Calculated properties

[r2SCAN+rVV10] LiHSO4 (space group P21/c): C44 = 12.4 GPa, C55 = 15.2 GPa, C66 = 20.0 GPa, C15 = -3.1 GPa, C25 = -18.5 GPa, C35 = 7.6 GPa
[r2SCAN+rVV10 shifted to the HSE06 gap] NaSrGaP2 (space group C2/m): calculated absorption threshold measured from the band-gap energy = 0.17 eV, threshold energy for direct absorption of 10 per micrometer = 2.71 eV, absorption coefficient at 589 nm from direct transitions = 5.7 per μm, limiting efficiency of a 0.5-micrometre-thick solar cell based on the direct absorption spectrum = 28.9 %
[r2SCAN+U] C4Fe3NaO12 (space group R32, rhombohedral): highest spin moment in any atom-centred sphere = 3.69 Bohr magnetons
[r2SCAN] Ge2NiSc6 (space group P-62m, hexagonal): average volume per atom = 20 Å³/atom
[r2SCAN] FeSc3 (space group Cmcm, orthorhombic): main component Vzz of the EFG tensor at Fe = -1.17 ×10²¹ V/m², quadrupole asymmetry parameter for iron = 0.43
[r2SCAN] La2CuAl (space group Imm2): ε′(633 nm) = -7.1, Im(ε) at 633 nm = 20
[HSE06] Mn2Se8Zr3 (space group C2/m, monoclinic): calculated minimum direct band gap = 1.25 eV
[r2SCAN + spin-orbit coupling] Ba2O5Sb2 (space group P21/c, monoclinic): SOC-induced valence-band spin splitting = 0.00 meV, spin-splitting coefficient αVB = 0.00 eV Å, conduction-band spin splitting = 0.00 meV, spin-splitting strength α in the conduction band = 0.00 eV Å